| Compound | System | Theory | Remark | Result |
|---|---|---|---|---|
| amorphous Ga-Zn oxide (Ga:Zn = 2:1) | O atom (bonded to 3 Ga; 3.28 Å from the defect) at interstitial H (charge -1; as a hydroxyl; nearest metals Zn at 2.4 Å, Ga at 2.4 Å, Ga at 2.4 Å, Zn at 2.5 Å and Ga at 2.6 Å) | LAK on r2SCAN geometries | such values missed their lab check; a learned potential made the glass; metals trap two of the electrons; includes a lasting rearrangement of the glass | nuclear quadrupole coupling constant C_Q of ¹⁷O 5.17 MHz |
| amorphous In-Ga-O with In:Ga = 1:2 | O atom (bonded to 2 In and 2 Ga; 3.99 Å from the defect) at interstitial H (charge -1; as a hydroxyl; nearest metals Ga at 2.3 Å, Ga at 2.5 Å, Ga at 2.5 Å, Ga at 2.6 Å and In at 3.0 Å) | LAK on r2SCAN geometries | such values missed their lab check; a learned potential made the glass; metals trap two of the electrons, and in HSE06 such forms are almost never as stable as charge +1; includes a lasting rearrangement of the glass; the sign means little, as η is near 1 | nuclear quadrupole coupling constant C_Q of ¹⁷O -1.16 MHz |
| amorphous In-Ga oxide (In:Ga = 1:5) | O atom (bonded to 3 Ga; 3.13 Å from the defect) at an O vacancy with two H 4.2 and 7.2 Å away (charge +2; as one H on metal and a hydroxyl; the missing O was bonded to 3 Ga; the metals nearest to the vacant site are Ga at 1.9 Å, Ga at 2.2 Å, Ga at 2.3 Å, Ga at 3.0 Å and Ga at 3.0 Å) | r2SCAN meta-GGA | such values missed their lab check; a learned potential made the glass | nuclear quadrupole coupling constant C_Q of ¹⁷O 5.23 MHz; quadrupole asymmetry parameter η 0.77 |
| amorphous Ga-Zn-O with Ga:Zn = 5:1 | O atom (bonded to 2 Ga and 1 Zn; 3.04 Å from the defect) at an O vacancy holding two H (charge +2; as one H on metal and a hydroxyl; the missing O was bonded to 3 Ga; nearest metals Ga at 1.8 Å, Ga at 2.0 Å, Ga at 2.2 Å, Ga at 3.1 Å and Zn at 3.6 Å) | r2SCAN meta-GGA | such values missed their lab check; a learned potential made the glass | nuclear quadrupole coupling constant C_Q of ¹⁷O 6.06 MHz; quadrupole asymmetry parameter η 0.09 |